Relaxed structures from a DFT study of interstitial Cr in HfZrO4 (P-1)

They can include metastable forms and reference structures, such as a clean host or a free molecule. Learned potentials proposed many of the starting structures, and made any amorphous part.

A periodic cell (CrHf12O48Zr12, charge -1, atomic moments summing to 1.1 μB), relaxed in r2SCAN:
73
Lattice="-6.0065 5.1987 -5.2178 -6.0416 -5.2094 -5.2139 -3.3502 0.0228 10.493" pbc="T T T"
O -8.522 -0.864 -7.012
Zr -10.256 0.212 -6.725
Hf -7.391 -2.413 -6.31
Hf -7.335 2.806 -6.307
O -9.107 1.768 -6.044
O -10.895 -1.282 -5.316
O -6.402 1.321 -5.159
O -6.276 -3.966 -5.087
O -11.39 1.27 -5.085
O -8.117 -1.759 -4.4
O -8.11 3.472 -4.396
Hf -9.821 -2.826 -4.109
Hf -9.813 2.385 -4.12
Zr -12.03 -0.223 -3.676
Zr -6.864 -0.22 -3.731
O -8.63 0.877 -3.434
O -10.435 -1.36 -2.703
O -5.276 -1.369 -2.724
O -5.319 3.821 -2.705
O -5.843 -3.85 -2.48
O -5.792 1.33 -2.509
O -10.923 1.376 -2.481
O -7.597 -0.87 -1.796
O -2.459 -0.852 -1.777
O -7.612 4.32 -1.752
O -12.699 -0.83 -1.723
Zr -9.333 0.237 -1.514
Zr -4.214 0.195 -1.517
Zr -14.447 0.223 -1.417
Hf -6.459 -2.386 -1.074
Hf -6.431 2.813 -1.067
Hf -11.554 -2.359 -1.044
O -8.164 -3.451 -0.782
O -8.132 1.724 -0.789
O -3.05 1.729 -0.801
O -4.885 -1.269 -0.095
O -10.002 -1.245 -0.096
O -10.479 1.279 0.111
O -5.352 1.268 0.124
O -12.362 -1.75 0.839
O -7.187 -1.732 0.832
O -7.134 3.428 0.859
Hf -8.89 -2.799 1.127
Hf -8.905 2.39 1.123
Zr -11.187 -0.211 1.511
Zr -6.023 -0.197 1.547
Zr -0.904 -0.237 1.546
O -7.758 -4.347 1.829
O -12.934 0.844 1.816
O -7.777 0.848 1.81
O -2.64 0.869 1.827
O -9.639 -1.366 2.489
O -4.444 -1.331 2.539
O -9.401 3.802 2.624
O -10.189 1.416 2.687
O -9.989 -3.823 2.822
O -4.962 1.368 2.754
O -6.839 -0.903 3.465
Zr -8.655 0.202 3.654
Zr -3.375 0.218 3.763
Hf -5.512 -2.348 4.206
O -7.27 1.767 4.419
O -7.265 -3.436 4.471
O -9.208 -1.35 5.13
O -3.829 -1.324 5.194
O -9.114 3.942 5.198
Cr -6.782 0.015 5.257
O -4.385 1.37 5.394
O -6.317 -1.74 6.102
Hf -8.072 2.371 6.319
Hf -8.073 -2.826 6.352
Zr -4.927 -0.185 6.876
O -6.746 0.923 7.056

A periodic cell (CrHf12O48Zr12, charge -1, atomic moments summing to 2.5 μB), relaxed in r2SCAN with forces of up to 0.12 eV/Å left:
73
Lattice="-6.0065 5.1987 -5.2178 -6.0416 -5.2094 -5.2139 -3.3502 0.0228 10.493" pbc="T T T"
O -8.521 -0.863 -7.011
Zr -10.255 0.212 -6.725
Hf -7.391 -2.414 -6.311
Hf -7.333 2.804 -6.306
O -9.105 1.767 -6.041
O -10.896 -1.282 -5.317
O -6.397 1.317 -5.154
O -6.276 -3.966 -5.088
O -11.389 1.27 -5.084
O -8.12 -1.76 -4.401
O -8.109 3.471 -4.395
Hf -9.823 -2.827 -4.11
Hf -9.813 2.386 -4.118
Zr -12.031 -0.223 -3.675
Zr -6.87 -0.224 -3.73
O -8.632 0.876 -3.433
O -10.436 -1.36 -2.703
O -5.277 -1.368 -2.725
O -5.318 3.82 -2.707
O -5.842 -3.85 -2.479
O -5.792 1.328 -2.515
O -10.924 1.377 -2.48
O -7.598 -0.871 -1.795
O -2.458 -0.854 -1.78
O -7.611 4.322 -1.753
O -12.701 -0.831 -1.724
Zr -9.335 0.236 -1.513
Zr -4.213 0.195 -1.518
Zr -14.449 0.221 -1.419
Hf -6.457 -2.385 -1.073
Hf -6.43 2.812 -1.069
O -8.161 -3.449 -0.781
O -8.134 1.726 -0.791
O -3.05 1.728 -0.801
O -4.883 -1.269 -0.093
O -10.001 -1.245 -0.094
O -10.48 1.28 0.111
O -5.354 1.267 0.123
O -12.359 -1.749 0.839
O -7.186 -1.731 0.832
O -7.136 3.429 0.856
Hf -8.888 -2.797 1.129
Hf -8.907 2.392 1.122
Zr -11.184 -0.211 1.513
Zr -6.023 -0.197 1.547
Zr -0.902 -0.237 1.545
O -7.759 -4.348 1.829
O -12.932 0.844 1.817
O -7.778 0.849 1.811
O -2.638 0.87 1.827
O -9.634 -1.364 2.493
O -4.444 -1.329 2.545
O -9.409 3.805 2.618
O -10.182 1.413 2.691
O -9.993 -3.824 2.819
O -4.96 1.367 2.755
O -6.837 -0.906 3.464
Zr -8.645 0.203 3.661
Zr -3.369 0.223 3.762
Hf -5.519 -2.352 4.209
Hf -5.512 2.849 4.17
O -7.269 1.768 4.417
O -7.268 -3.438 4.471
O -9.21 -1.349 5.132
O -3.837 -1.32 5.188
O -9.113 3.941 5.197
Cr -6.787 0.013 5.257
O -4.38 1.371 5.394
O -6.318 -1.743 6.104
Hf -8.065 2.373 6.315
Hf -8.073 -2.827 6.353
Zr -4.938 -0.181 6.867
O -6.749 0.925 7.057

A periodic cell (CrHf12O48Zr12, charge +2, atomic moments summing to 3.5 μB), relaxed in r2SCAN with forces of up to 0.15 eV/Å left:
73
Lattice="-6.0065 5.1987 -5.2178 -6.0416 -5.2094 -5.2139 -3.3502 0.0228 10.493" pbc="T T T"
O -8.5 -0.856 -7.019
Zr -10.252 0.217 -6.71
Hf -7.386 -2.404 -6.285
Hf -7.352 2.806 -6.254
O -9.076 1.757 -6.021
O -10.901 -1.286 -5.316
O -6.277 1.279 -5.151
O -6.246 -3.922 -5.086
O -11.384 1.274 -5.084
O -8.095 -1.766 -4.405
O -8.084 3.455 -4.378
Hf -9.829 -2.821 -4.12
Hf -9.811 2.382 -4.114
Zr -12.034 -0.228 -3.69
Zr -6.921 -0.227 -3.705
O -8.639 0.858 -3.428
O -10.446 -1.374 -2.708
O -5.296 -1.348 -2.731
O -5.309 3.856 -2.702
O -5.832 -3.836 -2.475
O -10.934 1.341 -2.484
O -5.775 1.355 -2.516
O -7.603 -0.873 -1.779
O -2.445 -0.849 -1.769
O -7.604 4.34 -1.758
O -12.718 -0.865 -1.73
Zr -9.34 0.201 -1.509
Zr -4.232 0.198 -1.508
Zr -14.406 0.236 -1.401
Hf -6.45 -2.39 -1.062
Hf -6.432 2.816 -1.072
O -8.185 -3.444 -0.777
O -8.159 1.742 -0.807
O -3.048 1.739 -0.831
O -10.032 -1.289 -0.096
O -4.878 -1.27 -0.094
O -10.489 1.272 0.108
O -5.359 1.268 0.124
O -12.378 -1.762 0.831
O -7.165 3.439 0.836
O -7.189 -1.742 0.863
Hf -8.894 -2.807 1.102
Hf -8.89 2.39 1.069
Zr -11.228 -0.226 1.495
Zr -6.005 -0.2 1.538
Zr -0.896 -0.201 1.54
O -7.78 -4.356 1.836
O -7.793 0.845 1.8
O -12.916 0.877 1.823
O -2.633 0.872 1.811
O -9.615 -1.35 2.489
O -4.461 -1.356 2.548
O -9.432 3.809 2.616
O -10.16 1.409 2.693
O -10.014 -3.839 2.822
O -4.941 1.347 2.762
O -6.778 -0.847 3.519
Zr -8.731 0.222 3.565
Zr -3.315 0.225 3.736
Hf -5.519 2.833 4.147
Hf -5.502 -2.443 4.158
O -7.297 1.7 4.436
O -7.25 -3.425 4.478
O -9.132 -1.246 5.132
O -3.957 -1.281 5.184
O -9.104 3.949 5.199
Cr -6.783 0.016 5.258
O -4.458 1.265 5.392
O -6.29 -1.674 6.085
Hf -8.066 -2.809 6.376
Hf -8.084 2.464 6.367
Zr -4.854 -0.204 6.963
O -6.807 0.869 7.004

A periodic cell (CrHf12O48Zr12, atomic moments summing to 1.8 μB), relaxed in r2SCAN with forces of up to 0.13 eV/Å left:
73
Lattice="-6.0065 5.1987 -5.2178 -6.0416 -5.2094 -5.2139 -3.3502 0.0228 10.493" pbc="T T T"
O -8.52 -0.872 -7.032
Zr -10.271 0.216 -6.762
Hf -7.379 -2.401 -6.34
Hf -7.147 2.804 -6.16
O -8.931 1.704 -6.022
O -10.915 -1.274 -5.292
O -6.344 -3.962 -5.164
O -11.347 1.3 -5.119
O -6.176 1.268 -5.062
O -8.099 -1.763 -4.409
O -8.049 3.452 -4.372
Hf -9.824 -2.817 -4.112
Hf -9.797 2.401 -4.124
Zr -12.018 -0.218 -3.677
Zr -6.939 -0.218 -3.696
O -8.649 0.884 -3.41
O -10.431 -1.357 -2.696
O -5.389 -1.32 -2.734
O -5.293 3.828 -2.676
O -5.922 -3.862 -2.526
O -10.945 1.372 -2.474
O -5.808 1.362 -2.468
O -7.642 -0.861 -1.766
O -2.484 -0.933 -1.779
O -7.612 4.332 -1.751
O -12.704 -0.835 -1.729
Zr -14.467 0.232 -1.475
Zr -9.36 0.234 -1.481
Zr -4.249 0.231 -1.51
Hf -6.458 -2.387 -1.081
Hf -6.441 2.824 -1.048
O -8.173 -3.455 -0.794
O -3.058 1.745 -0.823
O -8.171 1.751 -0.769
O -9.996 -1.27 -0.08
O -4.859 -1.279 -0.112
O -5.36 1.276 0.135
O -10.506 1.289 0.156
O -7.186 -1.741 0.829
O -12.278 -1.788 0.881
O -7.182 3.462 0.856
Hf -8.915 -2.82 1.108
Hf -8.911 2.407 1.134
Zr -6.011 -0.216 1.536
Zr -11.104 -0.243 1.551
Zr -0.868 -0.207 1.551
O -7.743 -4.322 1.812
O -12.909 0.825 1.758
O -7.75 0.867 1.824
O -2.638 0.859 1.8
O -9.537 -1.367 2.534
O -4.423 -1.356 2.516
Cr -12.249 2.53 2.611
O -9.42 3.875 2.605
O -10.066 -3.835 2.743
O -4.929 1.365 2.746
O -10.051 1.351 2.779
O -6.713 -0.851 3.473
Zr -8.439 0.227 3.746
Zr -3.336 0.23 3.729
Hf -5.57 -2.387 4.164
Hf -5.537 2.82 4.166
O -7.317 -3.411 4.427
O -7.273 1.777 4.453
O -9.176 -1.255 5.127
O -4 -1.291 5.166
O -8.997 3.986 5.244
O -4.435 1.279 5.343
O -6.393 -1.715 6.065
Hf -8.185 -2.779 6.281
Hf -7.959 2.398 6.407
Zr -5.064 -0.215 6.809
O -6.831 0.857 7.084

A periodic cell (CrHf12O48Zr12, charge -1, atomic moments summing to 0.9 μB), relaxed in r2SCAN with forces of up to 0.25 eV/Å left:
73
Lattice="-6.0065 5.1987 -5.2178 -6.0416 -5.2094 -5.2139 -3.3502 0.0228 10.493" pbc="T T T"
O -8.543 -0.896 -7.007
Zr -10.272 0.198 -6.714
Hf -7.384 2.819 -6.356
Hf -7.358 -2.387 -6.271
O -9.146 1.781 -6.062
O -10.92 -1.282 -5.288
O -6.478 1.375 -5.228
O -6.299 -3.976 -5.097
O -11.41 1.263 -5.066
O -8.068 -1.727 -4.402
O -8.145 3.501 -4.425
Hf -9.791 -2.793 -4.084
Hf -4.805 2.321 -4.142
Hf -9.826 2.381 -4.125
Zr -12.053 -0.247 -3.657
Zr -6.818 -0.141 -3.728
O -8.646 0.923 -3.396
O -5.133 -1.271 -2.85
O -10.456 -1.358 -2.684
O -5.37 3.859 -2.685
O -5.847 -3.804 -2.472
O -10.963 1.343 -2.459
O -5.859 1.385 -2.414
O -12.807 -0.978 -1.77
O -7.579 -0.889 -1.803
O -2.499 -0.803 -1.76
O -7.66 4.31 -1.776
Zr -14.512 0.187 -1.452
Zr -9.341 0.21 -1.512
Zr -4.225 0.27 -1.454
Hf -6.494 -2.393 -1.04
Hf -6.466 2.836 -1.036
O -8.162 1.712 -0.757
O -8.164 -3.486 -0.745
O -3.013 1.752 -0.731
O -10.046 -1.308 -0.097
O -4.938 -1.265 -0.105
O -10.495 1.237 0.111
O -5.341 1.306 0.179
O -12.421 -1.738 0.817
O -7.247 -1.706 0.826
O -7.237 3.498 0.821
Hf -8.928 -2.821 1.147
Hf -8.969 2.391 1.103
Zr -11.203 -0.255 1.523
Zr -0.924 -0.243 1.526
Zr -6.035 -0.206 1.565
O -12.937 0.785 1.848
O -7.75 -4.32 1.86
O -2.621 0.902 1.855
O -7.728 0.955 1.864
O -9.62 -1.352 2.505
O -4.456 -1.351 2.512
O -9.508 3.823 2.563
O -10.153 1.38 2.682
O -10.022 -3.821 2.815
O -4.943 1.346 2.791
O -6.806 -0.955 3.428
Zr -8.586 0.224 3.679
Zr -3.359 0.219 3.755
Hf -5.584 -2.402 4.162
Hf -5.579 2.78 4.223
O -7.284 -3.522 4.481
O -7.192 1.482 4.647
O -9.063 -1.314 5.138
O -4.002 -1.293 5.112
O -9.145 3.929 5.168
O -4.411 1.3 5.389
Cr -7.547 -0.23 6.003
O -6.262 -1.865 6.141
Hf -8.054 -2.906 6.36
Zr -5.095 -0.161 6.827
O -6.741 1.088 7.234

A periodic cell (CrHf12O48Zr12, charge -1, atomic moments summing to 0.9 μB), relaxed in r2SCAN with forces of up to 0.31 eV/Å left:
73
Lattice="-6.0065 5.1987 -5.2178 -6.0416 -5.2094 -5.2139 -3.3502 0.0228 10.493" pbc="T T T"
O -8.517 -0.879 -6.974
Zr -10.257 0.188 -6.697
Hf -7.345 -2.389 -6.254
Hf -7.382 2.826 -6.334
O -9.149 1.793 -6.053
O -10.91 -1.285 -5.276
O -6.494 1.382 -5.197
O -6.296 -3.985 -5.083
O -11.399 1.262 -5.045
O -8.065 -1.741 -4.376
O -8.144 3.503 -4.4
Hf -9.787 -2.795 -4.069
Hf -9.821 2.384 -4.103
Zr -6.806 -0.159 -3.716
Zr -12.046 -0.234 -3.639
O -8.635 0.916 -3.387
O -5.114 -1.278 -2.836
O -10.438 -1.352 -2.671
O -5.354 3.839 -2.679
O -5.84 -3.807 -2.447
O -10.947 1.357 -2.441
O -5.818 1.369 -2.413
O -7.551 -0.881 -1.769
O -12.746 -0.878 -1.722
O -2.469 -0.781 -1.737
O -7.639 4.319 -1.743
Zr -9.326 0.214 -1.496
Zr -14.499 0.192 -1.435
Zr -4.211 0.261 -1.439
Hf -6.475 -2.395 -1.009
Hf -6.447 2.827 -1.027
O -8.16 -3.467 -0.729
O -8.149 1.723 -0.75
O -3.026 1.767 -0.744
O -10.003 -1.291 -0.068
O -4.923 -1.259 -0.088
O -10.481 1.242 0.123
O -5.341 1.293 0.2
O -12.362 -1.763 0.867
O -7.203 -1.738 0.906
O -7.202 3.469 0.861
Hf -8.948 2.387 1.123
Hf -8.928 -2.811 1.167
Zr -11.177 -0.255 1.546
Zr -0.907 -0.253 1.545
Zr -6.031 -0.187 1.606
O -7.764 -4.338 1.857
O -12.941 0.743 1.853
O -7.755 0.901 1.859
O -2.614 0.894 1.865
O -9.592 -1.345 2.543
O -4.467 -1.346 2.542
O -9.475 3.827 2.589
O -10.153 1.398 2.703
O -10.023 -3.818 2.824
O -4.928 1.362 2.799
O -6.757 -0.841 3.618
Zr -8.592 0.258 3.734
Zr -3.346 0.229 3.769
Hf -5.564 -2.398 4.204
Hf -5.566 2.808 4.223
O -7.289 -3.478 4.484
O -7.273 1.729 4.489
O -3.971 -1.288 5.141
O -9.079 -1.331 5.155
O -9.139 3.937 5.187
O -4.414 1.298 5.395
Cr -7.524 -0.359 6
O -6.198 -1.929 6.227
Hf -8.121 2.323 6.32
Hf -8.04 -2.928 6.381
Zr -5.056 -0.187 6.84
O -6.741 1.022 7.167

A periodic cell (CrHf24O96Zr24, charge +4, atomic moments summing to 1.8 μB), relaxed in r2SCAN with forces of up to 0.10 eV/Å left:
145
Lattice="4.2063 -10.4216 -5.2528 -4.2767 -10.3946 5.2606 -6.9153 -0.0147 -10.4522" pbc="T T T"
Zr -3.673 -10.691 -14.177
O -2.554 -9.122 -13.024
O -4.344 -11.324 -12.254
O -4.267 -6.095 -12.26
Zr -1.036 -10.336 -11.987
Hf -3.149 -7.635 -11.552
Hf -3.193 -12.843 -11.539
O -4.856 -8.698 -11.269
O -4.878 -13.91 -11.236
O -6.778 -16.927 -10.564
O -1.611 -11.725 -10.57
O -6.681 -6.5 -10.553
O -6.687 -1.31 -10.559
O -6.7 -11.723 -10.549
O -2.004 -9.163 -10.375
O -3.869 -6.979 -9.656
O -3.902 -12.19 -9.628
Hf -5.948 -18.468 -9.503
O -3.942 -17.486 -9.436
Hf -5.606 -8.034 -9.37
Hf -0.517 -7.988 -9.358
Hf -5.621 -2.844 -9.379
Hf -5.617 -13.256 -9.349
Zr -7.901 -15.845 -8.913
Zr -2.629 -15.735 -8.917
Zr -7.819 -10.665 -8.921
Zr -2.728 -10.65 -8.927
Zr -7.809 -5.429 -8.899
Zr -2.714 -5.432 -8.948
O 0.677 -9.517 -8.764
O -4.441 -4.347 -8.661
O -4.42 -14.799 -8.636
O -4.449 -9.557 -8.648
O -1.129 -11.776 -7.959
O -1.109 -6.558 -7.97
Cr -3.715 -18.409 -7.899
O -6.21 -17.066 -7.938
O -6.256 -11.801 -7.933
O -6.239 -6.589 -7.921
O -6.227 -1.369 -7.938
O -1.618 -9.042 -7.752
O -6.735 -14.305 -7.704
O -1.631 -14.269 -7.73
O -6.758 -9.068 -7.716
O -6.737 -3.859 -7.71
O -3.418 -16.662 -7.066
O 1.696 -11.272 -7.056
O -8.557 -11.297 -6.989
O -3.43 -11.293 -7.004
O -3.418 -6.074 -7.019
O -8.531 -6.101 -6.916
Zr -0.053 -10.202 -6.774
Zr -5.202 -15.399 -6.718
Zr -5.155 -10.205 -6.735
Zr -5.142 -4.986 -6.744
Hf -7.406 -12.827 -6.308
Hf -2.255 -12.798 -6.289
Hf -7.374 -7.664 -6.331
Hf -2.24 -7.587 -6.321
O -4.095 -18.941 -6.215
Hf -1.992 -17.878 -6.055
O 1.093 -8.649 -6.095
O -9.118 -13.89 -6.003
O -3.95 -13.947 -6.006
O -9.151 -8.666 -5.987
O -3.981 -8.648 -6.022
O -3.957 -3.444 -6.044
O -5.829 -16.896 -5.323
O -5.827 -11.727 -5.325
O -0.704 -11.667 -5.331
O -5.901 -6.489 -5.279
O -0.682 -6.474 -5.341
O -0.567 -16.794 -5.223
O -6.303 -14.343 -5.103
O -1.166 -14.303 -5.102
O -6.306 -9.166 -5.119
O -1.202 -9.129 -5.113
O -6.249 -3.919 -5.098
O -1.149 -3.908 -5.122
O -3.004 -17.314 -4.407
O 2.113 -12.184 -4.438
O -8.17 -12.143 -4.396
O -3.039 -12.12 -4.403
O 2.153 -7.003 -4.432
O -3.002 -6.923 -4.42
O -2.988 -1.716 -4.434
Hf -4.695 -7.954 -4.177
Hf -4.731 -13.233 -4.123
Hf 0.398 -13.216 -4.131
Hf 0.396 -8.024 -4.147
Hf -4.673 -2.794 -4.131
Zr -6.93 -10.72 -3.745
Zr -1.831 -10.613 -3.714
Zr -1.773 -5.412 -3.702
Zr -1.806 -15.746 -3.622
O 1.533 -9.568 -3.457
O 1.561 -14.762 -3.425
O -3.558 -14.71 -3.393
O -8.708 -9.473 -3.421
O -3.72 -9.526 -3.35
O -3.509 -4.301 -3.42
O -0.259 -16.973 -2.683
O -0.278 -11.762 -2.73
O -5.389 -11.704 -2.695
O -0.199 -6.569 -2.728
O -6.285 -8.791 -2.583
O -5.246 -6.512 -2.633
O -0.757 -19.462 -2.531
O -0.729 -14.252 -2.476
O -5.878 -14.215 -2.485
O -0.764 -9.051 -2.498
O -0.687 -3.848 -2.5
O -2.577 -16.449 -1.767
O -7.702 -11.22 -1.773
O -2.473 -6.044 -1.757
O -2.512 -11.25 -1.732
Zr -4.312 -15.353 -1.483
Zr 0.86 -15.41 -1.511
Zr 0.839 -10.194 -1.518
Zr 0.878 -5 -1.514
Zr -4.17 -4.924 -1.499
Zr -4.169 -10.237 -1.446
Hf -1.472 -18.006 -1.132
Hf -6.52 -12.771 -1.053
Hf -1.337 -7.59 -1.07
Hf -1.328 -2.385 -1.094
Hf -1.351 -12.819 -1.043
O -3.097 -13.847 -0.786
O -3.093 -8.622 -0.766
O -3.054 -3.408 -0.789
O -4.936 -11.668 -0.072
O -0.425 -19.598 0.049
O -0.279 -14.35 0.133
O -5.387 -9.092 0.103
O -0.26 -9.143 0.115
O -0.256 -3.937 0.116
O -2.114 -12.156 0.84
O -2.043 -6.972 0.885
Hf -3.843 -13.214 1.115
Hf -3.737 -8.008 1.188
Zr -6.074 -10.605 1.56
O -2.679 -14.751 1.804
O -2.642 -9.56 1.823
O -4.481 -11.753 2.531
Zr -3.394 -10.231 3.706

A periodic cell (CrHf24O96Zr24, charge +2, atomic moments summing to 3.5 μB), relaxed in r2SCAN:
145
Lattice="4.2063 -10.4216 -5.2528 -4.2767 -10.3946 5.2606 -6.9153 -0.0147 -10.4522" pbc="T T T"
Zr -3.649 -10.683 -14.179
O -2.539 -9.09 -13.016
O -4.338 -11.316 -12.26
O -4.317 -6.096 -12.265
Zr -0.982 -10.287 -11.996
Hf -3.179 -12.832 -11.553
Hf -3.163 -7.618 -11.575
O -4.881 -13.9 -11.258
O -4.863 -8.697 -11.272
O -6.793 -16.917 -10.592
O -6.716 -11.716 -10.563
O -1.601 -11.719 -10.586
O -6.692 -6.499 -10.562
O -6.687 -1.306 -10.561
O -2.013 -9.159 -10.388
O -3.882 -6.975 -9.667
O -3.972 -17.414 -9.605
O -3.908 -12.177 -9.648
Hf -5.896 -18.439 -9.504
Hf -5.629 -13.246 -9.365
Hf -5.615 -8.035 -9.369
Hf -0.484 -8.021 -9.396
Hf -5.6 -2.84 -9.374
Zr -2.705 -5.448 -8.957
Zr -7.91 -15.834 -8.931
Zr -2.673 -15.776 -8.945
Zr -7.828 -10.66 -8.926
Zr -2.726 -10.646 -8.944
Zr -7.816 -5.432 -8.913
O -4.444 -14.774 -8.656
O -4.449 -9.549 -8.658
O 0.684 -9.54 -8.715
O -4.433 -4.354 -8.666
O -6.314 -16.988 -7.983
O -1.135 -11.781 -7.975
O -1.11 -6.577 -7.992
Cr -3.845 -18.317 -7.896
O -6.258 -11.788 -7.945
O -6.244 -6.583 -7.934
O -6.23 -1.369 -7.947
O -1.624 -9.059 -7.757
O -6.762 -14.276 -7.719
O -1.641 -14.274 -7.745
O -6.758 -9.068 -7.705
O -6.732 -3.861 -7.715
O 1.694 -11.29 -7.05
O -3.448 -16.593 -7.041
O -8.566 -11.3 -7.002
O -3.437 -11.292 -7.023
O -8.546 -6.089 -6.969
O -3.418 -6.093 -7.031
Zr -0.053 -10.205 -6.774
Zr -5.208 -15.389 -6.741
Zr -5.163 -10.196 -6.737
Zr -5.143 -4.997 -6.747
Hf -7.407 -12.813 -6.304
Hf -2.27 -12.805 -6.315
Hf -7.393 -7.626 -6.306
Hf -2.255 -7.607 -6.324
O -3.951 -19.076 -6.095
Hf -2.032 -17.986 -6.124
O 1.112 -8.667 -6.082
O -9.123 -13.883 -6.007
O -3.976 -13.919 -6.033
O -9.163 -8.663 -6.029
O -3.987 -8.666 -6.023
O -3.956 -3.47 -6.039
O -5.836 -16.91 -5.357
O -0.702 -11.693 -5.352
O -0.691 -6.489 -5.357
O -0.603 -16.838 -5.269
O -5.828 -11.706 -5.33
O -5.855 -6.486 -5.298
O -6.31 -14.349 -5.109
O -1.181 -14.327 -5.126
O -6.31 -9.14 -5.08
O -1.182 -9.142 -5.126
O -6.265 -3.922 -5.107
O -1.152 -3.924 -5.128
O -2.995 -17.348 -4.406
O -8.156 -12.151 -4.4
O -3.028 -12.154 -4.426
O 2.107 -12.176 -4.437
O 2.128 -6.98 -4.447
O -3.007 -6.943 -4.417
O -2.99 -1.735 -4.435
Hf 0.394 -8.032 -4.154
Hf -4.736 -13.24 -4.135
Hf 0.387 -13.227 -4.149
Hf -4.71 -8.013 -4.121
Hf -4.69 -2.808 -4.14
Zr -1.823 -15.79 -3.668
Zr -6.929 -10.686 -3.71
Zr -1.826 -10.637 -3.717
Zr -1.796 -5.429 -3.714
O 1.552 -9.556 -3.455
O 1.557 -14.756 -3.442
O -3.572 -14.734 -3.419
O -8.715 -9.518 -3.443
O -3.577 -9.546 -3.421
O -3.528 -4.319 -3.427
O -0.262 -16.976 -2.708
O -5.375 -11.763 -2.716
O -0.251 -11.773 -2.733
O -0.219 -6.569 -2.739
O -5.311 -6.54 -2.661
O -0.756 -19.469 -2.507
O -5.885 -14.25 -2.489
O -0.745 -14.258 -2.497
O -0.742 -9.056 -2.5
O -5.889 -9.012 -2.452
O -0.715 -3.849 -2.504
O -2.581 -16.466 -1.785
O -7.699 -11.278 -1.788
O -2.543 -11.278 -1.783
O -2.503 -6.062 -1.776
Zr -4.315 -15.377 -1.501
Zr 0.844 -15.394 -1.529
Zr -4.246 -10.193 -1.499
Zr 0.843 -10.194 -1.524
Zr 0.862 -4.988 -1.52
Zr -4.212 -4.949 -1.508
Hf -1.462 -18.007 -1.13
Hf -6.515 -12.791 -1.066
Hf -1.379 -12.802 -1.074
Hf -1.348 -7.594 -1.083
Hf -1.337 -2.391 -1.089
O -3.105 -13.867 -0.796
O -3.091 -8.637 -0.79
O -3.06 -3.438 -0.798
O -4.949 -11.668 -0.095
O -0.408 -19.585 0.066
O -0.285 -14.344 0.115
O -0.265 -9.138 0.116
O -0.256 -3.929 0.117
O -5.351 -9.108 0.176
O -2.126 -12.152 0.819
O -2.06 -6.964 0.853
Hf -3.855 -13.213 1.099
Hf -3.755 -8.016 1.17
Zr -6.073 -10.625 1.557
O -2.698 -14.73 1.812
O -2.646 -9.558 1.814
O -4.484 -11.759 2.522
Zr -3.395 -10.218 3.713
